Computed values

Crystal, Symmetry, System, Functional, Result, experiment
CaZnAsI, "Pmm2, #25", -, PBEsol, lattice constant a 4.284 Å; length of lattice vector b 4.771 Å; unit-cell edge length c 6.635 Å; ρ 3.763 g/cm³; nearest-neighbor distance averaged over all atoms 2.648 Å, -
SiSn, "F-43m, #216", -1% strain applied along the [111] axis, PBE0, calculated direct band gap 1.887 eV, -
LuFe₄B, "P6/mmm, #191", -, PBE, magnetization M 1.27 μB per atom, "saturation moment per atom 0.87 μB (CeCo4B type, 4.2 K)"
NiHgO₄, "Amm2, #38", -, LDA, magnetization M 0.00 μB per atom, -
Ge₂SSe, "P4/mmm, #123", -, LDA, volume 19.9 Å3/atom, -
GaAlSeO₆, "P-42₁m, #113", -, PBE, volume 9.6 Å3/atom, -
K₂AgMnF₆, "Fm-3m, #225", -, PBE+U, maximum site-projected spin moment 4.250 μ_B, -
Ti₂CoCu, "P4/mmm, #123", +0.5% biaxial strain parallel to (100), PBEsol, unit-cell edge length c 6.255 Å; ρ 6.803 g/cm³; nearest-neighbor distance averaged over all atoms 2.566 Å; shortest Cu–neighbor distance in the first coordination shell 2.637 Å; first-shell Cu bond distance (max.) 3.128 Å; lattice strain Δd/d_0 of the (100) planes -0.800 %, -